Q: What does BLYP+D3(BJ) give for a 2D form of ordered InSe0.5S0.5 (space group R3m, no. 160) (1 layer thick)?
A: The enthalpy of formation is -0.52 eV/atom.

Q: What does PBE+D3 give for ordered Sn0.5Ge0.25Si0.25 (space group Pmm2, no. 25) (remark: doubtful: it includes the strain energy of another functional's geometry)?
A: The enthalpy of formation is 0.12 eV/atom.

Task: estimate the r2SCAN result for a 2D form of H4CdZnO4 (space group P2/m, no. 10) (1 layer thick) (remark: doubtful: it includes the strain energy of another functional's geometry).
Answer: enthalpy of formation -1.16 eV/atom

Q: What does PET-OMat-S (machine-learned potential) give for RuIr2Si6 (space group I4/mmm, no. 139)?
A: The enthalpy of formation is -0.43 eV/atom.

Task: estimate the PBE result for Nb4FeSi (space group P4/mcc).
Answer: enthalpy of formation -0.31 eV/atom

Q: What does PBE+D2 give for a 2D form of ZrSnS4 (space group C2/m, no. 12) (1 layer thick) (remark: doubtful: it includes the strain energy of another functional's geometry)?
A: The enthalpy of formation is -0.90 eV/atom.

Q: What does RPBE+D3 give for lithium tetraselenophosphate (space group I-42m, no. 121) (remark: doubtful: it includes the strain energy of another functional's geometry)?
A: The enthalpy of formation is -0.80 eV/atom.

Q: What does PBE give for HfSnO4 (space group P2_12_12, no. 18)?
A: The enthalpy of formation is -2.50 eV/atom.

Q: What does PBE give for Na6AsPSe8 (space group P-4, no. 81)?
A: The enthalpy of formation is -0.73 eV/atom.

Task: estimate the r2SCAN+rVV10 result for a 2D form of beta-anhydrous magnesium chloride (1 layer thick) (remark: doubtful: it includes the strain energy of another functional's geometry).
Answer: enthalpy of formation -2.17 eV/atom

Q: What does SevenNet-l3i5 (machine-learned potential) give for Sc6MgCdC2 (space group Fm-3m, no. 225)?
A: The enthalpy of formation is -0.53 eV/atom.

Task: estimate the rVV10 result for silicon(IV) oxide (space group P1, no. 1) (remark: doubtful: it includes the strain energy of another functional's geometry).
Answer: enthalpy of formation -2.81 eV/atom
Experimentally, SiO2 (alpha quartz, P3121) has a formation enthalpy of -910.94 kJ/mol.